Task: estimate the r2SCAN+rVV10 with HSE06 band edges result for Ba$_3$As$_2$O$_8$(01$\bar{1}$2) covered by Si(100), lattice match 2.
Answer: valence-band edge of Si above that of Ba$_3$As$_2$O$_8$ 4.09 eV and conduction-band edge of Si above that of Ba$_3$As$_2$O$_8$ -1.07 eV

Task: estimate the r2SCAN+rVV10 with HSE06 band edges result for orthorhombic BaTiO$_3$(010) covered by Si$_3$Ge(112) [diamond structure (110)].
Answer: valence-band edge of Si$_3$Ge above that of BaTiO$_3$ 3.16 eV and conduction-band edge of Si$_3$Ge above that of BaTiO$_3$ 0.472 eV

Q: What does r2SCAN+rVV10 with HSE06 band edges give for monoclinic BiVO$_4$(010) covered by AlN(11$\bar{2}$0)?
A: The valence-band edge of AlN above that of BiVO$_4$ is 0.218 eV and the conduction-band edge of AlN above that of BiVO$_4$ is 2.72 eV.

Task: estimate the r2SCAN+rVV10 with HSE06 band edges result for AgAlO$_2$(10$\bar{1}$0) covered by CuInS$_2$(101).
Answer: valence-band edge of CuInS$_2$ above that of AgAlO$_2$ 1.55 eV and conduction-band edge of CuInS$_2$ above that of AgAlO$_2$ -0.138 eV

Q: What does r2SCAN+rVV10 with HSE06 band edges give for Ba$_2$ZnO$_3$(001) covered by orthorhombic CsPbBr$_3$(010)?
A: The valence-band edge of CsPbBr$_3$ above that of Ba$_2$ZnO$_3$ is 1.69 eV and the conduction-band edge of CsPbBr$_3$ above that of Ba$_2$ZnO$_3$ is -1.11 eV.

Task: estimate the r2SCAN+rVV10 with HSE06 band edges result for MgF$_2$(101) covered by NaN$_3$(01$\bar{1}$2), lattice match 2.
Answer: valence-band edge of NaN$_3$ above that of MgF$_2$ 3.98 eV and conduction-band edge of NaN$_3$ above that of MgF$_2$ -0.419 eV

Task: estimate the r2SCAN+rVV10 with HSE06 band edges result for HfO$_2$(001) [Pbca] covered by TaON(100), lattice match 3.
Answer: valence-band edge of TaON above that of HfO$_2$ 1.38 eV and conduction-band edge of TaON above that of HfO$_2$ -1.55 eV

Task: estimate the r2SCAN+rVV10 with HSE06 band edges result for C2/c LaNbO4(010) on I41/a BaMoO4(112).
Answer: valence-band edge of LaNbO$_4$ above that of BaMoO$_4$ 0.413 eV and conduction-band edge of LaNbO$_4$ above that of BaMoO$_4$ 0.150 eV

Q: What does r2SCAN+rVV10 with HSE06 band edges give for CuInS$_2$(101) covered by BaMgF$_4$(010)?
A: The valence-band edge of BaMgF$_4$ above that of CuInS$_2$ is -4.62 eV and the conduction-band edge of BaMgF$_4$ above that of CuInS$_2$ is 3.66 eV.

Task: estimate the r2SCAN+rVV10 with HSE06 band edges result for La$_2$Hf$_2$O$_7$(110) covered by cubic C(110).
Answer: valence-band edge of C above that of La$_2$Hf$_2$O$_7$ 1.35 eV and conduction-band edge of C above that of La$_2$Hf$_2$O$_7$ 0.754 eV

Task: estimate the r2SCAN+rVV10 with HSE06 band edges result for Ta$_2$O$_5$(100) covered by InBO$_3$(10$\bar{1}$1).
Answer: valence-band edge of InBO$_3$ above that of Ta$_2$O$_5$ 0.421 eV and conduction-band edge of InBO$_3$ above that of Ta$_2$O$_5$ 0.495 eV

Task: estimate the r2SCAN+rVV10 with HSE06 band edges result for LaSF(101) covered by cubic CdS(110), lattice match 4.
Answer: valence-band edge of CdS above that of LaSF 0.179 eV and conduction-band edge of CdS above that of LaSF -0.0642 eV

Q: What does r2SCAN+rVV10 with HSE06 band edges give for AgAlSe$_2$(110) covered by CaCd$_2$P$_2$(10$\bar{1}$1), lattice match 2?
A: The valence-band edge of CaCd$_2$P$_2$ above that of AgAlSe$_2$ is 0.713 eV and the conduction-band edge of CaCd$_2$P$_2$ above that of AgAlSe$_2$ is 0.0190 eV.

Q: What does r2SCAN+rVV10 with HSE06 band edges give for P63/mmc MoS2(0001) on P3121 GaAsO4(0001)?
A: The valence-band edge of MoS$_2$ above that of GaAsO$_4$ is 3.01 eV and the conduction-band edge of MoS$_2$ above that of GaAsO$_4$ is -0.855 eV.

Task: estimate the r2SCAN+rVV10 with HSE06 band edges result for rhombohedral GeTe(11$\bar{2}$0) covered by MgO(100).
Answer: valence-band edge of MgO above that of GeTe -1.57 eV and conduction-band edge of MgO above that of GeTe 4.41 eV

Q: What does r2SCAN+rVV10 with HSE06 band edges give for Pnma La2TiO5(100) on R-3m NaHoS2(10-14), fit 2 (remark: 4f levels left out)?
A: The valence-band edge of La$_2$TiO$_5$ above that of NaHoS$_2$ is -1.37 eV and the conduction-band edge of La$_2$TiO$_5$ above that of NaHoS$_2$ is 0.619 eV.

Task: estimate the r2SCAN+rVV10 with HSE06 band edges result for Bi$_2$Se$_3$(0001) covered by ScTaO$_4$(010).
Answer: valence-band edge of ScTaO$_4$ above that of Bi$_2$Se$_3$ -2.37 eV and conduction-band edge of ScTaO$_4$ above that of Bi$_2$Se$_3$ 3.21 eV

Q: What does r2SCAN+rVV10 with HSE06 band edges give for R-3m RbDyS2(10-14) on F-43m InAs(110) (remark: 4f levels left out)?
A: The valence-band edge of RbDyS$_2$ above that of InAs is -1.18 eV and the conduction-band edge of RbDyS$_2$ above that of InAs is 1.67 eV.

Task: estimate the r2SCAN+rVV10 with HSE06 band edges result for BiOCl(001) covered by MgSc$_2$S$_4$(100).
Answer: valence-band edge of MgSc$_2$S$_4$ above that of BiOCl 2.30 eV and conduction-band edge of MgSc$_2$S$_4$ above that of BiOCl 1.54 eV

Task: estimate the r2SCAN+rVV10 with HSE06 band edges result for rhombohedral Al$_2$O$_3$(01$\bar{1}$2) covered by Sc$_2$O$_3$(100).
Answer: valence-band edge of Sc$_2$O$_3$ above that of Al$_2$O$_3$ 0.839 eV and conduction-band edge of Sc$_2$O$_3$ above that of Al$_2$O$_3$ -1.67 eV

Q: What does r2SCAN+rVV10 with HSE06 band edges give for SrCl$_2$(111) covered by Na$_2$Se(111), lattice match 2?
A: The valence-band edge of Na$_2$Se above that of SrCl$_2$ is 3.33 eV and the conduction-band edge of Na$_2$Se above that of SrCl$_2$ is -0.371 eV.

Task: estimate the r2SCAN+rVV10 with HSE06 band edges result for CuPN$_2$(100) covered by Sb$_2$Te$_3$(0001).
Answer: valence-band edge of Sb$_2$Te$_3$ above that of CuPN$_2$ 1.04 eV and conduction-band edge of Sb$_2$Te$_3$ above that of CuPN$_2$ -2.03 eV

Q: What does r2SCAN+rVV10 with HSE06 band edges give for Pnma SrY2O4(001) on P41212 SiO2(100)?
A: The valence-band edge of SrY$_2$O$_4$ above that of SiO$_2$ is 1.12 eV and the conduction-band edge of SrY$_2$O$_4$ above that of SiO$_2$ is -1.13 eV.

Task: estimate the r2SCAN+rVV10 with HSE06 band edges result for YF$_3$(101) covered by SrMoO$_4$(112).
Answer: valence-band edge of SrMoO$_4$ above that of YF$_3$ 2.15 eV and conduction-band edge of SrMoO$_4$ above that of YF$_3$ -2.98 eV

Task: estimate the r2SCAN+rVV10 with HSE06 band edges result for InP(111)A covered by LiI(111), lattice match 4.
Answer: valence-band edge of LiI above that of InP -0.872 eV and conduction-band edge of LiI above that of InP 2.71 eV

Task: estimate the r2SCAN+rVV10 with HSE06 band edges result for GeSe(001) covered by Cu$_2$CdSnTe$_4$(101).
Answer: valence-band edge of Cu$_2$CdSnTe$_4$ above that of GeSe -0.00773 eV and conduction-band edge of Cu$_2$CdSnTe$_4$ above that of GeSe -0.827 eV

Task: estimate the r2SCAN+rVV10 with HSE06 band edges result for F-43m AlAs(100) on I-42d SiO2(110).
Answer: valence-band edge of AlAs above that of SiO$_2$ 3.73 eV and conduction-band edge of AlAs above that of SiO$_2$ -2.11 eV

Task: estimate the r2SCAN+rVV10 with HSE06 band edges result for orthorhombic BaTiO$_3$(010) covered by hexagonal Si$_3$N$_4$(10$\bar{1}$0).
Answer: valence-band edge of Si$_3$N$_4$ above that of BaTiO$_3$ 1.26 eV and conduction-band edge of Si$_3$N$_4$ above that of BaTiO$_3$ 3.53 eV

Task: estimate the r2SCAN+rVV10 with HSE06 band edges result for P-3m1 Rb2PtC2(10-10) on Fm-3m LiCl(100).
Answer: valence-band edge of Rb$_2$PtC$_2$ above that of LiCl 5.24 eV and conduction-band edge of Rb$_2$PtC$_2$ above that of LiCl -1.16 eV

Task: estimate the r2SCAN+rVV10 with HSE06 band edges result for CaCrO$_4$(100) covered by Sb$_2$Te$_3$(0001).
Answer: valence-band edge of Sb$_2$Te$_3$ above that of CaCrO$_4$ 3.29 eV and conduction-band edge of Sb$_2$Te$_3$ above that of CaCrO$_4$ -0.0624 eV

Task: estimate the r2SCAN+rVV10 with HSE06 band edges result for Fm-3m HfO2(111) on P63mc AlN(0001)A.
Answer: valence-band edge of HfO$_2$ above that of AlN -0.970 eV and conduction-band edge of HfO$_2$ above that of AlN -1.18 eV

Q: What does r2SCAN+rVV10 with HSE06 band edges give for cubic GeTe(111) covered by ZrS$_2$(0001)?
A: The valence-band edge of ZrS$_2$ above that of GeTe is -1.61 eV and the conduction-band edge of ZrS$_2$ above that of GeTe is -0.221 eV.